- amorphous InGaZnO4 (cooled at 3 K/ps), O atom (bonded to 3 In and 1 Ga; 3.02 Å from the defect) at an O vacancy (charge 0; the missing O was bonded to 2 In and 1 Zn; nearest metals In at 1.8 Å, In at 1.9 Å, Zn at 2.0 Å, Ga at 3.0 Å and Zn at 3.4 Å): HSE06 on r2SCAN geometries (remark: such values missed their lab check; a learned potential made the glass) ¹⁷O quadrupolar coupling constant C_Q 2.25 MHz